DFT results

Hf2Ru3Si (P63/mmc), wavelength: 450, thickness: 10 / PBE, from the optical spectrum / Drude plasma energy ħω_p: 2.51 eV
orthorhombic NaMgP (Pnma, no. 62) / HSE06 / calculated lowest direct bandgap: 2.54 eV
tetragonal PdPtBi$_4$ (P4/mmm, no. 123) / r²SCAN+rVV10 / crystallographic density D$_x$: 12.16 g/cc / E$_{compound}$ − E$_{competing}$ phases: 36 meV per atom / energy of cohesion: 3.67 eV per atom / density of states at the Fermi level: 0.33 per eV per atom
orthorhombic Cu$_2$HgIn$_3$ (Pmma, no. 51) / a learned potential, quasi-harmonic to first order, on a structure that the potential relaxed and DFT didn't / mean linear thermal expansivity at 300 K calculated with a machine-learned force field (MLFF): 19.8 ppm/K / MLIP-predicted mode-averaged Gruneisen parameter at T = 300 K: 2.08 / α$_V$ K$_T$ (300 K, ML potential): 4.14 MPa/K / lattice thermal expansion coefficient (1/a)(da/dT) at 300 K with an ML potential: 20.1 ppm/K / MLIP-predicted axial thermal expansion coefficient α$_b$ at 300 K: 19.8 ppm/K / linear thermal expansion coefficient α$_c$ at 300 K calculated with a machine learning interatomic potential: 19.5 ppm/K
orthorhombic Na$_5$CaSnSb (Pmm2, no. 25) / r²SCAN+rVV10 / mean atomic volume: 26.9 A^3/atom
Li2S2 (P63/mmc) / r²SCAN+rVV10 with independent particles and HSE06's gap, where absorption reaches 1 per μm (remark: by direct transitions alone, 0.08 eV above the indirect gap) / photon energy at α = 1 × 10⁴ cm⁻¹: 2.16 eV
I-gold monobromide / r²SCAN+D4 / CBM effective mass: 0.25 m0
rhombohedral potassium cyanide (R3m, no. 160) / HSE06 / magnetization M: 0.00 μB per atom
hexagonal SrLaBr$_5$ (P6$_3$/m, no. 176) / r2SCAN / calculated E$_{gap}$: 3.51 eV
hexagonal Ti$_4$AlGeN$_2$ (P-6m2, no. 187) / r2SCAN / formation enthalpy: -1.29 eV per atom
NaLi3Zn2Cl8 (R-3m) / a symmetry test for piezoelectricity / abs(d$_{33}$): 0.0 pC/N / maximum thickness-mode coupling k_t² for longitudinal bulk acoustic waves: 0.0 % / maximum longitudinal piezoelectric coefficient d$_{33}$: 0.0 pC/N / largest e$_{33}$ over all crystal orientations: 0.00 C/m² / largest transverse piezoelectric stress coefficient e$_{31}$,f of a film clamped in plane: 0.00 C/m² / maximum piezoelectric voltage constant g$_{33}$: 0 mV m/N
monoclinic TlC$_2$O$_2$ (C2/m, no. 12) / r2SCAN / calculated E$_{gap}$: 2.22 eV
triclinic MgVO$_2$(PO$_4$) (P1, no. 1) / r2SCAN / mean atomic volume: 10.7 A^3/atom
Tl4V2O7 (P-3m1) / G0W0@r²SCAN (with r²SCAN's spin-orbit coupling added) / calculated E$_g$^dir (G0W0+SOC): 3.94 eV / lowest direct bandgap relative to the fundamental bandgap (one-shot GW with spin-orbit interaction): 0.05 eV
CsMgI3 (P63/mmc) / G0W0@r²SCAN (with r²SCAN's spin-orbit coupling added) / calculated E$_g$^dir (G0W0+SOC): 5.43 eV / lowest direct bandgap relative to the fundamental bandgap (one-shot GW with spin-orbit interaction): 0.12 eV
Ga2O3 (Cmc21) / HSE06 / calculated lowest direct bandgap: 4.03 eV [measured: Ga2O3 (β, monoclinic, C2/m): smallest direct gap 4.76 eV]
monoclinic rubidium dibromoiodate (P2$_1$/m, no. 11) / HSE06 / calculated E$_{gap}$: 2.75 eV
tetragonal LaBi$_2$O$_4$I (P4/mmm, no. 123) / HSE06 / calculated lowest direct bandgap: 2.49 eV / calculated fundamental gap including spin–orbit effects: 1.63 eV
rhombohedral lithium zinc vanadate (R3, no. 146) / r2SCAN / formation enthalpy: -2.33 eV per atom
orthorhombic KSb$_3$O$_4$Cl$_2$ (Amm2, no. 38) / HSE06 / calculated lowest direct bandgap: 3.26 eV
MoZnGa4 (I4/mmm) / r2SCAN / mean atomic volume: 18.1 A^3/atom
AgHg(CO3)F (P-6) / r2SCAN / magnetization M: 0.00 μB per atom
trigonal GeSbAsO$_6$ (P312, no. 149) / r²SCAN+rVV10 / ¹²¹Sb quadrupole coupling constant: 2.08 mm/s
tetragonal HfNb$_2$H$_4$ (I4$_1$/a, no. 88) / r2SCAN / crystallographic density D$_x$: 9.10 g/cc / E$_{compound}$ − E$_{competing}$ phases: 63 meV per atom / energy of cohesion: 4.41 eV per atom / density of states at the Fermi level: 0.38 per eV per atom